Q: What does r2SCAN+rVV10 give for CoNb3S6 (P6322, #182)?
A: The density is 5.12 g/cm³, the E_compound − E_competing phases is -13 meV/atom, the cohesion energy is 5.60 eV per atom and the density of states at the Fermi energy is 0.37 per eV per atom.
When it is measured, the density is 5.14 g/cm³ (X-ray).

Q: What does r2SCAN+rVV10 give for CuAlSnSe4 (I-4, #82)?
A: The density is 5.07 g/cm³, the E_compound − E_competing phases is 11 meV/atom and the cohesion energy is 3.76 eV per atom.

Task: estimate the r2SCAN+rVV10 result for RbMnVO4 (P63, #173).
Answer: density 3.56 g/cm³, E_compound − E_competing phases 0 meV/atom and cohesion energy 5.37 eV per atom

Task: estimate the r²SCAN result for SrBiO3 (P21/c).
Answer: density 7.38 g/cm³, E_compound − E_competing phases -4 meV/atom and cohesion energy 4.49 eV per atom

Task: estimate the r²SCAN result for Sr3Cu4Ge4 (Immm, #71).
Answer: density 6.04 g/cm³, E_compound − E_competing phases 141 meV/atom, cohesion energy 3.64 eV per atom and density of states at the Fermi energy 0.58 per eV per atom

Q: What does r2SCAN+rVV10 give for LaGaSe2 (Pm, #6)?
A: The density is 6.19 g/cm³, the E_compound − E_competing phases is 28 meV/atom and the cohesion energy is 4.78 eV per atom.

Q: What does r²SCAN give for Ti5S8 (C2/m, #12)?
A: The density is 3.49 g/cm³, the E_compound − E_competing phases is 2 meV/atom, the cohesion energy is 5.23 eV per atom and the density of states at the Fermi energy is 0.39 per eV per atom.

Q: What does r²SCAN give for LiSi2O4(OH) (C2/m, #12)?
A: The density is 2.33 g/cm³, the E_compound − E_competing phases is 74 meV/atom and the cohesion energy is 5.57 eV per atom.

Task: estimate the r²SCAN result for LaIr2Si2 (I4/mmm).
Answer: density 10.91 g/cm³, E_compound − E_competing phases -87 meV/atom, cohesion energy 6.62 eV per atom and density of states at the Fermi energy 0.31 per eV per atom

Q: What does r2SCAN+rVV10 give for Cs2HgSe2 (Pbam, #55)?
A: The density is 5.19 g/cm³, the E_compound − E_competing phases is -37 meV/atom and the cohesion energy is 2.59 eV per atom.

Task: estimate the r²SCAN result for Al2CS (P-3m1).
Answer: density 2.56 g/cm³, E_compound − E_competing phases -31 meV/atom and cohesion energy 5.16 eV per atom

Q: What does r²SCAN give for LaFe2Al2B (P4/mmm, #123)?
A: The density is 5.49 g/cm³, the E_compound − E_competing phases is 111 meV/atom, the cohesion energy is 4.73 eV per atom and the density of states at the Fermi energy is 0.37 per eV per atom.

Q: What does r2SCAN+U give for Na3FeO3 (P21/c, #14)?
A: The density is 3.04 g/cm³ and the E_compound − E_competing phases is -9 meV/atom.

Task: estimate the r²SCAN result for NaCaAsO4 (Pnma).
Answer: density 3.37 g/cm³, E_compound − E_competing phases -46 meV/atom and cohesion energy 4.79 eV per atom

Task: estimate the r²SCAN result for alpha-Ga4GeO8 (C2/m).
Answer: density 5.65 g/cm³, E_compound − E_competing phases 1 meV/atom and cohesion energy 4.94 eV per atom

Q: What does r2SCAN+rVV10 give for KGe2N3 (Cmc21)?
A: The density is 4.81 g/cm³, the E_compound − E_competing phases is -87 meV/atom and the cohesion energy is 4.22 eV per atom.

Task: estimate the r²SCAN result for DyMn6GaGe5 (P-6m2, #187).
Answer: density 7.74 g/cm³, E_compound − E_competing phases 38 meV/atom and density of states at the Fermi energy 0.55 per eV per atom

Q: What does r²SCAN give for Nb5B6 (Cmmm)?
A: The density is 7.40 g/cm³, the E_compound − E_competing phases is 0 meV/atom, the cohesion energy is 7.14 eV per atom and the density of states at the Fermi energy is 0.27 per eV per atom.

Task: estimate the r²SCAN result for Ti6Ga2N (P-3m1).
Answer: density 5.50 g/cm³, E_compound − E_competing phases 27 meV/atom, cohesion energy 5.07 eV per atom and density of states at the Fermi energy 0.41 per eV per atom

Q: What does r²SCAN give for Ac2IrBr (R-3m, #166)?
A: The density is 8.96 g/cm³, the E_compound − E_competing phases is -104 meV/atom, the cohesion energy is 5.25 eV per atom and the density of states at the Fermi energy is 0.26 per eV per atom.

Q: What does r²SCAN give for Sr2ZnReO6 (I4/m)?
A: The density is 7.00 g/cm³, the E_compound − E_competing phases is 17 meV/atom, the cohesion energy is 5.34 eV per atom and the density of states at the Fermi energy is 0.21 per eV per atom.

Q: What does r²SCAN give for SrCuZn3 (Cmcm, #63)?
A: The density is 5.94 g/cm³, the E_compound − E_competing phases is 43 meV/atom, the cohesion energy is 2.20 eV per atom and the density of states at the Fermi energy is 0.52 per eV per atom.

Q: What does r²SCAN give for Ti2SnN (P63/mmc, #194)?
A: The density is 6.54 g/cm³, the E_compound − E_competing phases is 9 meV/atom, the cohesion energy is 5.51 eV per atom and the density of states at the Fermi energy is 0.72 per eV per atom.

Task: estimate the r²SCAN result for Mg3N2 (Pn-3m, #224).
Answer: density 2.67 g/cm³, E_compound − E_competing phases 434 meV/atom and cohesion energy 3.43 eV per atom
Experiment gives Mg3N2 (Ia-3) a cohesive energy of 439.58 kcal/mol (0 K). Experiment gives Mg3N2 (Mn2O3 type, Ia-3) a density of 2.712 g/cm³.

Task: estimate the r²SCAN result for Ba2Ir5B4 (Fmmm, #69).
Answer: density 12.71 g/cm³, E_compound − E_competing phases 11 meV/atom, cohesion energy 6.40 eV per atom and density of states at the Fermi energy 0.36 per eV per atom

Q: What does r²SCAN give for MgIn2GeN4 (I-4, #82)?
A: The density is 5.87 g/cm³, the E_compound − E_competing phases is 37 meV/atom and the cohesion energy is 4.07 eV per atom.

Task: estimate the r2SCAN+U result for Ba2V3O9 (P21).
Answer: density 4.54 g/cm³ and E_compound − E_competing phases -1 meV/atom

Task: estimate the r2SCAN+rVV10 result for Pb3GeTe4 (Pm-3m, #221).
Answer: density 7.70 g/cm³, E_compound − E_competing phases 64 meV/atom and cohesion energy 3.24 eV per atom

Q: What does r²SCAN give for NaBeAsO4 (I-4)?
A: The density is 3.37 g/cm³, the E_compound − E_competing phases is -64 meV/atom and the cohesion energy is 4.81 eV per atom.

Q: What does r2SCAN+rVV10 give for InSbS2 (R-3m, #166)?
A: The density is 5.08 g/cm³, the E_compound − E_competing phases is 107 meV/atom, the cohesion energy is 3.35 eV per atom and the density of states at the Fermi energy is 0.15 per eV per atom.

Q: What does GGA-PBEsol give for Ti4SiN3 (P63/mmc, #194)?
A: The density is 5.08 g/cm³, the E_compound − E_competing phases is 8 meV/atom and the density of states at the Fermi energy is 0.45 per eV per atom.

Q: What does r²SCAN give for CaCoRu2B2 (Cmmm, #65)?
A: The density is 7.08 g/cm³, the E_compound − E_competing phases is 59 meV/atom, the cohesion energy is 5.58 eV per atom and the density of states at the Fermi energy is 0.44 per eV per atom.